compound & symmetry & case & method & remark & result \\
\hline
YSrSe$_{2}$F(100) slab & P4/nmm, #129 & 8.1 Å film & HSE03 & - & electron affinity 3.51 eV \\
NaErO2 & R-3m & Ce substituting for Er, 25% Ce & DFT-PBEsol & - & lattice constant a 3.405 Å; lattice constant c 16.51 Å; mean distance from the doped site to its 6 nearest neighbours 2.281 Å; change in volume per atom 3.011 % \\
Ru$_{6}$NbHf$_{5}$(001) slab & Immm, #71 & 20.3 Å film & DFT (LDA) & - & density of states within about 0.2 eV of the Fermi level 0.458 states/eV per atom \\
CuPtMn$_{2}$ & F222, #22 & - & DFT (r2SCAN) & not the ground state & longitudinal speed of sound in a polycrystal 4.477 km/s; transverse speed of sound in a polycrystal 2.291 km/s; elastic Debye temperature 315.8 K \\
CoIr$_{4}$(110) slab & I4/m, #87 & 12.6 Å film & DFT (LDA) & doubtful: it includes the strain energy of another functional's geometry & surface energy 3.67 J/m2 \\
NbWMo3 & I4mm & (100) surface, 7.9 Å film & r2SCAN+SOC & - & work function 3.95 eV \\
MnAsSe & P21/c & (001) surface, 5.3 Å film & hybrid DFT (HSE06) & - & calculated band gap 0.00 eV \\
AgY$_{5}$ & P4/mmm, #123 & scandium on the yttrium site (site 1 of 3), 1 in 20 & PET-OMAD-S (machine-learned potential) & - & substitution energy 0.12 eV \\
NiHfP(11-20) slab & P6$_{3}$/mmc, #194 & 7.4 Å film & MS-PBEl & doubtful: it includes the strain energy of another functional's geometry & surface energy 2.13 J/m2 \\
LaMgSi$_{2}$(110) slab & I4$_{1}$/amd, #141 & 6.0 Å film & vdW-DF & - & density of states within about 0.2 eV of the Fermi level 0.513 states/eV per atom \\
TaZr$_{2}$Se$_{6}$ & R-3, #148 & - & rev-vdW-DF2 & - & energy of formation -1.16 eV/atom \\
AuYSi(11-20) slab & P-6m2, #187 & 10.7 Å film & DFT (r2SCAN) & - & work function 4.16 eV \\
Sn$_{2}$In$_{2}$Cu & C2/c, #15 & - & hybrid DFT (HSE06) & - & density of states within about 0.4 eV of the Fermi level 0.367 states/eV per atom \\
In$_{3}$PtIr$_{2}$Mg$_{3}$(10-10) slab & P-62m, #189 & 6.6 Å film & hybrid DFT (HSE06) & doubtful: it includes the strain energy of another functional's geometry & surface energy 1.28 J/m2 \\
BiSn$_{2}$AgNi$_{3}$(010) slab & Cm, #8 & 8.3 Å film & HISS & - & density of states within about 0.2 eV of the Fermi level 0.417 states/eV per atom \\
Au$_{5}$Ta(10-10) slab & P-62m, #189 & 8.5 Å film & DFT (r2SCAN) & - & work function 5.22 eV \\
OsTl$_{2}$NiO$_{6}$ & Fm-3m, #225 & gallium on the nickel site, 1 in 4 & r2SCAN+rVV10 & not the ground state & substitution energy -1.79 eV \\
K2NiF4-type ZrBa$_{2}$O$_{4}$ & - & lead on the zirconium site, 1 in 5 & hybrid DFT (HSE06) & doubtful: it includes the strain energy of another functional's geometry & substitution energy 8.39 eV \\
PtFeLaB$_{2}$ & F222, #22 & - & HSEsol & - & volume 14.3 Å³/atom \\
Rb$_{2}$GeClBr$_{3}$(100) slab & Immm, #71 & 7.8 Å film & DFT (r2SCAN) & - & electron affinity 3.10 eV \\
CoW$_{2}$ & I4/mcm, #140 & - & SevenNet-l3i5 (machine-learned potential) & - & energy of formation -0.11 eV/atom \\
barium metatitanate & C2/m, #12 & neutral hydrogen interstitial, 30-atom cell & r2SCAN+rVV10 & - & net spin moment of the cell 1 μB; largest spin moment on one atom 0.480 μB \\
Rh2NiAl & Fm-3m & (110) surface, 8.3 Å film & DFT (r2SCAN) & - & mean distance to the nearest neighbour 2.520 Å; distance between the film's outermost nuclei 6.299 Å; shortest distance between two atoms 2.485 Å \\
Sn$_{2}$Pd$_{4}$ScMg(11-20) slab & R-3m, #166 & 11.4 Å film & DFT (r2SCAN) & - & work function 4.15 eV \\
In$_{2}$CaTe$_{3}$S & C2, #5 & - & DFT (r2SCAN) & - & volume 32.5 Å³/atom \\
CdZrF6 & Fm-3m & (001) surface, 8.4 Å film & hybrid DFT (HSE06) & - & calculated smallest direct gap 7.789 eV \\
Hg$_{2}$CrCs$_{2}$Br$_{4}$ & I4/mmm, #139 & cadmium on the mercury site, 1 in 8 & DFT (r2SCAN) & - & lattice constant a 8.232 Å; lattice constant c 9.276 Å; mean distance from the doped site to its 2 nearest neighbours 3.096 Å; change in volume per atom -0.040 % \\
Y5AuTe4 & I4/m & (001) surface, 9.1 Å film & r2SCAN+SOC & - & work function 3.14 eV \\
InAg$_{3}$Mg$_{2}$(010) slab & Cmmm, #65 & 20.8 Å film & DFT-PBEsol & - & surface energy 0.79 J/m2 \\
Si$_{2}$CN$_{4}$ & Aea2, #41 & manganese on the silicon site, 25% Mn & SCAN & - & net spin moment of the cell 3 μB; largest spin moment on one atom 2.707 μB \\
CoCu2Al & R3m & - & EAM (force field) & - & elastic constant C44 24.16 GPa; Poisson's ratio (Hill average) 0.352; longitudinal speed of sound in a polycrystal 4.271 km/s; transverse speed of sound in a polycrystal 2.043 km/s; elastic Debye temperature 292.5 K \\
ordered Hg$_{0.4}$Zn$_{0.6}$Se$_{0.4}$Te$_{0.6}$(11-20) slab & R3m, #160 & 4.3 Å film & hybrid DFT (HSE06) & - & ionization energy 5.90 eV \\